Calculated properties

TASK predicts that a missing As atom near the Al2O3/In0.5Ga0.5As(001) interface, As-terminated on the In0.5Ga0.5As side (at 6.8 Å into In0.5Ga0.5As off interface 1, the As-terminated In0.5Ga0.5As (001) upper face bordering Al2O3, with bonds to 2 Ga and 2 In) (remark: one site in one model; one charge is only metastable; the same calculation in HSE06 missed its lab check) has an E(+3/+2) − E_V, with E_V of In0.5Ga0.5As of -0.32 eV, an E(+3/+1) − E_V, with E_V of In0.5Ga0.5As of -0.58 eV and an E(+2/+1) − E_V, with E_V of In0.5Ga0.5As of -0.85 eV.